Calculated properties

| Crystal | Symmetry | System | Method | Mean distance to the nearest neighbour [Å] | Mean distance from the Zr site to its 4 nearest neighbours [Å] |
|---|---|---|---|---|---|
| orthorhombic ZrWO5 (zirconium tungsten oxide) | #26 | at the lattice parameters of TiWO5 | rev-vdW-DF2 | 1.862 | 1.975 |